Computed values

PBEsol ΔSCF on r²SCAN+rVV10 geometries run on α-cristobalite SiO2(101) surface with 4.9 single silanol groups per nm², O atom (in Cl2H2MoO2; bonded to H and Mo; one of 2 alike) of the adsorbed product of the step O-MoCl3(OH)* + H2O → O-MoCl2(OH)2* + HCl (earlier: MoCl5 binds at O-H and loses Cl as HCl, then H2O replaces the grafted group's Cl with OH, releasing HCl), areal coverage of 0.61 per square nanometer (remark: its lab check passed, but had no case like this; the product may have lower forms) finished: core-level O 1s binding energy (from the vacuum level of the adsorbate-free surface, calibrated to one measured line) = 537.71 eV, core-level O 1s binding-energy shift (relative to the substrate's own line) = -0.23 eV
PBEsol ΔSCF on r²SCAN+rVV10 geometries run on hydroxylated m-HfO2(-111) with terminal and bridging OH coverages of 2.3 and 2.3 nm⁻², surface O atom (bonded to Hf, and to S of the adsorbate; accepting an H bond from O; 0.2 Å above the adsorbate-free surface's top heavy atom) beside reacted SOCl2 (split into ClOS (on Hf and O) and Cl (on Hf)), areal coverage of 0.76 per square nanometer (remark: its lab check passed, but had no case like this; other products may be lower) finished: core-level O 1s binding energy (from the vacuum level of the adsorbate-free surface, calibrated to one measured line) = 537.90 eV, core-level O 1s binding-energy shift (relative to the substrate's own line) = 2.55 eV